First-principles data

AcLi2NaP2 in P-3m1, +0.8% uniaxial strain along [0001]; PBEsol; strong-absorption edge at α = 10 × 10⁴ cm⁻¹: 1.414 eV; 589 nm reflectivity: 37.72 %; index of refraction at 589 nm: 3.660; imaginary part of the refractive index at 589 nm: 1.338; index of refraction at 193 nm: 1.077; imaginary part of the refractive index at 193 nm: 2.286
SnO2 (tin dioxide) in Fd-3m; DD-r2SCANH; calculated smallest direct gap: 5.048 eV [lab value: SnO2 (tetragonal, P42/mnm): band gap 3.6 eV]